Computed values

crystal; symmetry; case; theory; remark; mean electron effective mass [electron masses]
Cs2O6IBr; Cm; -; PBEsol; -; 0.67
tetragonal KLaHf2O6; I-42m; -; PBE; doubtful; 2.27
AsSbSe2Te; R3m; -; PBE+D3(BJ); doubtful: the gap is so narrow that the bands may be inverted; 0.19
Y2ScAlO6; I4/m; at 4 GPa; r2SCAN; -; 0.78